First-principles data

| compound | case | theory | remark | result |
|---|---|---|---|---|
| Al/Ir-terminated IrAl(110) with one Ir atom 4.4 Å below the surface replaced by Pd | - | RPBE on rescaled rev-vdW-DF2 geometries | the same calculation in rev-vdW-DF2 missed its lab check on pure metals | Pd-for-Ir substitution energy vs. solid palladium and iridium 0.41 eV |
| Zn_Si in ZrSi2(021) (Si termination, depth 0.4 Å) | cell axes ordered c < a < b | BEEF-vdW on rescaled rev-vdW-DF2 geometries | the same calculation in rev-vdW-DF2 missed its lab check on pure metals | Zn-for-Si substitution energy vs. solid zinc and silicon 0.34 eV; segregation energy relative to the equivalent site 5.3 Å below the surface (negative if this site is favored) -0.40 eV |
| Zr_Rh in Rh(110) (site depth 1.2 Å) | - | RPBE on rescaled rev-vdW-DF2 geometries | the same calculation in rev-vdW-DF2 missed its lab check on pure metals | Zr-for-Rh substitution energy vs. solid zirconium and rhodium -2.58 eV; segregation energy relative to the equivalent site 5.2 Å below the surface (negative if this site is favored) -0.41 eV |
| vanadium in place of an niobium atom in amorphous Ni60Nb40 | mean of the per-site values | RPBE on r2SCAN geometries | not checked against measurements; a learned potential made the glass; only 2 sites gave a value | E_sub (vs. bulk V and bulk Nb) 0.36 eV |
| substitutional S replacing one N atom in the outermost plane of the N-terminated ε-TaN(10-11) surface | - | rev-vdW-DF2 | this method missed its lab check on pure metals | substitution energy (S taken from gaseous H2S minus H2, N returned to gaseous NH3 minus 3/2 H2) -1.04 eV; segregation energy relative to the equivalent site 4.8 Å below the surface (negative if this site is favored) -3.82 eV |
| substitutional Mg at the Si site 0.7 Å below the Si/Ti-terminated TiSi(210) surface | unit-cell axes b < c < a, Mg not retained on the lattice site | RPBE on rescaled rev-vdW-DF2 geometries | the same calculation in rev-vdW-DF2 missed its lab check on pure metals | Mg-for-Si substitution energy vs. solid magnesium and silicon 2.36 eV; segregation energy relative to the equivalent site 5.0 Å below the surface (negative if this site is favored) -0.25 eV |
| Rh in place of one N atom 2.1 Å below the TiN(100) surface | - | r2SCAN+rVV10 on rescaled rev-vdW-DF2 geometries | the same calculation in rev-vdW-DF2 missed its lab check on pure metals | replacement energy of N by Rh, with solid Rh as the Rh source and gaseous NH3 minus 3/2 H2 as the N reservoir 6.08 eV; segregation energy relative to the equivalent site 4.3 Å below the surface (negative if this site is favored) -0.30 eV |
| platinum in place of an nickel atom in amorphous Ni50Zr50 | mean of the per-site values | r2SCAN meta-GGA | not checked against measurements; a learned potential made the glass; only 2 sites gave a value | E_sub (vs. bulk Pt and bulk Ni) -1.41 eV |
| Si-terminated hexagonal MoSi2(10-11) with Hf in place of one Si atom 0.6 Å below the surface | - | RPBE on rescaled rev-vdW-DF2 geometries | the same calculation in rev-vdW-DF2 missed its lab check on pure metals | Hf-for-Si substitution energy vs. solid hafnium and silicon -0.20 eV; segregation energy relative to the equivalent site 4.5 Å below the surface (negative if this site is favored) -1.66 eV |
| substitutional Zr at a lattice site 0.8 Å below the stepped Ru(10-15) surface | - | RPBE on rescaled rev-vdW-DF2 geometries | the same calculation in rev-vdW-DF2 missed its lab check on pure metals | Zr-for-Ru substitution energy vs. solid zirconium and ruthenium -1.62 eV; segregation energy relative to the equivalent site 3.9 Å below the surface (negative if this site is favored) -1.03 eV |
| substitutional Mo at the Si site 5.1 Å below the Si/Ti-terminated Ti5Si3(0001) surface | - | RPBE on rescaled rev-vdW-DF2 geometries | the same calculation in rev-vdW-DF2 missed its lab check on pure metals | Mo-for-Si substitution energy vs. solid molybdenum and silicon 2.85 eV |